First-principles data

Compound; Space group; Method; Result
monoclinic B2F7K; C2; r²SCAN; net spin moment 0.00 μ_B/atom
BaHg2Sn2; I4/mmm; GGA-PBEsol; E_form -0.46 eV per atom
monoclinic potassium hexachlorohafnate; P21/c; HSE; theoretical minimum direct band gap 5.67 eV
Rb3TlF6; Fm-3m; r²SCAN; "ρ 4.42 g/cc; decomposition energy (negative if stable) 58 meV atom⁻¹; cohesion energy 3.56 eV per atom"